[DFT (r2SCAN)] La2Ni5C3 in P4/mbm, no spin: energy of formation = -0.3 eV per atom
[r²SCAN+U] Cu4CrBr6Cl in F-43m: energy of formation = -0.6 eV per atom
[r²SCAN+rVV10] orthorhombic Tl2BaPbSe4 in #23: energy of formation = -0.9 eV per atom
[r²SCAN+rVV10] monoclinic PdIn2Se4 in #12: energy of formation = -0.5 eV per atom
[DFT (r2SCAN)] rhombohedral Fe23B3C3 in #160: energy of formation = 0.0 eV per atom
[r²SCAN+rVV10] rhombohedral LiCu3S2 in #160, spin-restricted: energy of formation = -0.5 eV per atom
[r²SCAN+rVV10] trigonal NaCrSn2S6 in #162: energy of formation = -0.8 eV per atom
[DFT (r2SCAN)] tetragonal Y3Au7In2 in #139: energy of formation = -0.7 eV per atom